First-principles data

Calculations on the (111) surface plane of CsCl-type nickel monosilicide (top layer a half layer of Si, then Ni) with r2SCAN meta-GGA yield an outward relaxation of surface Si atoms relative to the slab center of -0.09 Å.
With HSE06 hybrid DFT, we obtain for Al on Zn's site next to N on Te's site in ZnTe in F-43m (remark: shallow levels aren't counted) an equilibrium charge state over the whole gap of 0 e.